{"compound": "Ti4CaSrBa2O12", "space_group": "I4/mmm, no. 139", "method": "MACE-MPA-0 (machine-learned potential)", "G_VRH [GPa]": 98.48, "Young's modulus (Voigt–Reuss–Hill average) [GPa]": 248.5, "Γ-point frequency of the computational cell's topmost phonon branch [1/cm]": 731.5, "Poisson's ratio (Hill)": 0.262, "longitudinal wave velocity of the polycrystalline aggregate [km/s]": 7.663, "aggregate shear-wave velocity VS [km/s]": 4.353}
{"compound": "Si3Ge2Sn", "space_group": "Imm2, no. 44", "method": "PET-OMAD-S (machine-learned potential)", "G_VRH [GPa]": 35.80, "Young's modulus (Voigt–Reuss–Hill average) [GPa]": 91.62, "Poisson's ratio (Hill)": 0.280, "HV (empirical estimate) [GPa]": 5.405, "longitudinal wave velocity of the polycrystalline aggregate [km/s]": 5.288, "aggregate shear-wave velocity VS [km/s]": 2.924}
{"compound": "NiPtCo", "space_group": "P2/m, no. 10", "method": "EAM (force field)", "G_VRH [GPa]": 53.69, "Young's modulus (Voigt–Reuss–Hill average) [GPa]": 147.8, "Poisson's ratio (Hill)": 0.377, "longitudinal wave velocity of the polycrystalline aggregate [km/s]": 4.345, "aggregate shear-wave velocity VS [km/s]": 1.932, "Debye temperature (elastic) [K]": 283.2}
{"compound": "Bi2Ni2HfSr", "space_group": "R3m, no. 160", "method": "SevenNet-l3i5 (machine-learned potential)", "G_VRH [GPa]": 19.80, "Young's modulus (Voigt–Reuss–Hill average) [GPa]": 51.09, "C11 [GPa]": 98.77, "C12 [GPa]": 45.93, "C13 [GPa]": 36.07, "C33 [GPa]": 30.50}
{"compound": "Ge7Sn3", "space_group": "Imm2, no. 44", "method": "PET-OMat-S (machine-learned potential)", "G_VRH [GPa]": 32.62, "Young's modulus (Voigt–Reuss–Hill average) [GPa]": 79.91, "Γ-point frequency of the computational cell's topmost phonon branch [1/cm]": 257.1, "Poisson's ratio (Hill)": 0.225, "HV (empirical estimate) [GPa]": 4.926, "longitudinal wave velocity of the polycrystalline aggregate [km/s]": 4.194}
{"compound": "Al4Sb3As", "space_group": "P-43m, no. 215", "method": "PBE", "G_VRH [GPa]": 32.13, "Young's modulus (Voigt–Reuss–Hill average) [GPa]": 80.00, "C11 [GPa]": 82.92, "C12 [GPa]": 36.98, "C44 [GPa]": 40.23, "Poisson's ratio (Hill)": 0.245}
{"compound": "Pb3SnSSe2Te", "space_group": "Pmmm, no. 47", "method": "PET-OMat-S (machine-learned potential)", "G_VRH [GPa]": 21.97, "Young's modulus (Voigt–Reuss–Hill average) [GPa]": 56.83, "Γ-point frequency of the computational cell's topmost phonon branch [1/cm]": 170.1, "Poisson's ratio (Hill)": 0.294, "longitudinal wave velocity of the polycrystalline aggregate [km/s]": 3.207, "aggregate shear-wave velocity VS [km/s]": 1.733}
{"compound": "NiCo2Fe3", "space_group": "P4/mmm, no. 123", "method": "EAM (force field)", "G_VRH [GPa]": 59.00, "Young's modulus (Voigt–Reuss–Hill average) [GPa]": 158.3, "C11 [GPa]": 191.4, "C12 [GPa]": 153.6, "C13 [GPa]": 153.7, "C33 [GPa]": 191.7}
{"compound": "Co2Ni2CuPd3", "space_group": "Pmm2", "method": "SevenNet-l3i5 (machine-learned potential)", "G_VRH [GPa]": 59.12, "Young's modulus (Voigt–Reuss–Hill average) [GPa]": 159.1, "Γ-point frequency of the computational cell's topmost phonon branch [1/cm]": 276.1, "Poisson's ratio (Hill)": 0.345, "longitudinal wave velocity of the polycrystalline aggregate [km/s]": 4.969, "aggregate shear-wave velocity VS [km/s]": 2.417}
{"compound": "KRbSr2Cl6", "space_group": "Cmmm", "method": "PET-MAD-S 1.6 (machine-learned potential)", "G_VRH [GPa]": 10.28, "Young's modulus (Voigt–Reuss–Hill average) [GPa]": 26.86, "Γ-point frequency of the computational cell's topmost phonon branch [1/cm]": 242.5, "Poisson's ratio (Hill)": 0.307, "longitudinal wave velocity of the polycrystalline aggregate [km/s]": 3.821, "aggregate shear-wave velocity VS [km/s]": 2.017}
{"compound": "NbTaN2", "space_group": "Pmc21, no. 26", "method": "PET-OMat-S (machine-learned potential)", "G_VRH [GPa]": 54.94, "Young's modulus (Voigt–Reuss–Hill average) [GPa]": 151.9, "Poisson's ratio (Hill)": 0.382}
{"compound": "W6Ti", "space_group": "C2/m, no. 12", "method": "SevenNet-l3i5 (machine-learned potential)", "G_VRH [GPa]": 63.98, "Young's modulus (Voigt–Reuss–Hill average) [GPa]": 177.9, "Poisson's ratio (Hill)": 0.390, "longitudinal wave velocity of the polycrystalline aggregate [km/s]": 4.597, "aggregate shear-wave velocity VS [km/s]": 1.951, "Debye temperature (elastic) [K]": 259.3}
{"compound": "Sn2Ga2Ni3", "space_group": "C2/m, no. 12", "method": "PET-OMat-S (machine-learned potential)", "G_VRH [GPa]": 41.42, "Young's modulus (Voigt–Reuss–Hill average) [GPa]": 107.8, "Poisson's ratio (Hill)": 0.301, "longitudinal wave velocity of the polycrystalline aggregate [km/s]": 4.294, "aggregate shear-wave velocity VS [km/s]": 2.290, "Debye temperature (elastic) [K]": 298.5}
{"compound": "NaBO2", "space_group": "P21/c", "method": "SevenNet-l3i5 (machine-learned potential)", "G_VRH [GPa]": 18.17, "Young's modulus (Voigt–Reuss–Hill average) [GPa]": 46.98, "Γ-point frequency of the computational cell's topmost phonon branch [1/cm]": 1408, "Poisson's ratio (Hill)": 0.293, "longitudinal wave velocity of the polycrystalline aggregate [km/s]": 5.551, "aggregate shear-wave velocity VS [km/s]": 3.006}
{"compound": "AlScIn4As4N2", "space_group": "P3m1, no. 156", "method": "PET-MAD-S 1.6 (machine-learned potential)", "G_VRH [GPa]": 24.76, "Young's modulus (Voigt–Reuss–Hill average) [GPa]": 66.69, "C11 [GPa]": 102.5, "C12 [GPa]": 51.82, "C13 [GPa]": 52.59, "C33 [GPa]": 142.1}
{"compound": "AlGaAsSb", "space_group": "Pm, no. 6", "method": "SevenNet-l3i5 (machine-learned potential)", "G_VRH [GPa]": 23.59, "Young's modulus (Voigt–Reuss–Hill average) [GPa]": 61.54, "Poisson's ratio (Hill)": 0.304, "HV (empirical estimate) [GPa]": 3.563}
{"compound": "Cd6TeS3Se2", "space_group": "Cm, no. 8", "method": "SevenNet-l3i5 (machine-learned potential)", "G_VRH [GPa]": 13.85, "Young's modulus (Voigt–Reuss–Hill average) [GPa]": 37.86, "Γ-point frequency of the computational cell's topmost phonon branch [1/cm]": 259.3, "excess enthalpy over a mechanical mixture of Cm Cd3S2Se and Cm Cd3Te2Se [meV atom⁻¹]": 9.024, "Poisson's ratio (Hill)": 0.366, "longitudinal wave velocity of the polycrystalline aggregate [km/s]": 3.609}
{"compound": "InNi4Sb", "space_group": "P-6m2, no. 187", "method": "PET-OMat-S (machine-learned potential)", "G_VRH [GPa]": 30.91, "Young's modulus (Voigt–Reuss–Hill average) [GPa]": 86.53, "C11 [GPa]": 211.1, "C12 [GPa]": 169.0, "C13 [GPa]": 69.53, "C33 [GPa]": 261.8}
{"compound": "Cd8Zn4SeS7Te4", "space_group": "P1", "method": "Stillinger-Weber (force field)", "G_VRH [GPa]": 31.11, "Young's modulus (Voigt–Reuss–Hill average) [GPa]": 79.80, "Γ-point frequency of the computational cell's topmost phonon branch [1/cm]": 409.4, "excess enthalpy over a mechanical mixture of Cm Cd2ZnSe2Te and Cm Cd2ZnS2Te [meV atom⁻¹]": 0.091}
{"compound": "AlGaInN3", "space_group": "P21, no. 4", "method": "SevenNet-l3i5 (machine-learned potential)", "G_VRH [GPa]": 80.16, "Young's modulus (Voigt–Reuss–Hill average) [GPa]": 205.8, "Poisson's ratio (Hill)": 0.284, "HV (empirical estimate) [GPa]": 12.10, "longitudinal wave velocity of the polycrystalline aggregate [km/s]": 6.905, "aggregate shear-wave velocity VS [km/s]": 3.792}
{"compound": "antifluorite sodium monoxide", "method": "PBEsol", "G_VRH [GPa]": 32.22, "Young's modulus (Voigt–Reuss–Hill average) [GPa]": 79.18, "C11 [GPa]": 107.4, "C12 [GPa]": 19.25, "C44 [GPa]": 26.08, "Γ-point frequency of the computational cell's topmost phonon branch [1/cm]": 350.8}
{"compound": "TaNbP2", "space_group": "Imm2", "method": "PET-OMat-S+D3(BJ) (machine-learned potential)", "G_VRH [GPa]": 119.1, "Young's modulus (Voigt–Reuss–Hill average) [GPa]": 299.7, "Poisson's ratio (Hill)": 0.258}
{"compound": "CoTi5", "space_group": "R-3m, no. 166", "method": "MEAM (force field)", "remark": "doubtful: it relaxed to a cell whose proportions differ from the given one's by over 8%", "G_VRH [GPa]": 58.91, "Young's modulus (Voigt–Reuss–Hill average) [GPa]": 152.4, "Γ-point frequency of the computational cell's topmost phonon branch [1/cm]": 394.7, "alloy formation energy referenced to the P63/mmc phases of titanium and cobalt [meV atom⁻¹]": -70.07, "Poisson's ratio (Hill)": 0.293, "longitudinal wave velocity of the polycrystalline aggregate [km/s]": 6.277}
{"compound": "InAlN2", "space_group": "Pmn21", "method": "CHGNet 0.3.0 (machine-learned potential)", "G_VRH [GPa]": 51.95, "Young's modulus (Voigt–Reuss–Hill average) [GPa]": 139.8, "Poisson's ratio (Hill)": 0.346, "HV (empirical estimate) [GPa]": 7.845, "longitudinal wave velocity of the polycrystalline aggregate [km/s]": 6.389, "aggregate shear-wave velocity VS [km/s]": 3.103}